When a complex of H in an interstitial position and H in an interstitial position (Hᵢ–Hᵢ) in CdTe (charge 0, atom: Te with 4 Cd at 2.83 to 2.86 Å, 3.3 Å from the defect) is calculated with r²SCAN ΔSCF (remark: such values missed their lab check, which had only other elements), the Te 3d XPS chemical shift relative to the defect-free host is -0.04 eV, the initial-state Te 3d binding-energy shift with respect to the pristine crystal is -0.04 eV and the screening contribution to the Te 3d binding-energy shift with respect to the pristine crystal is 0.00 eV.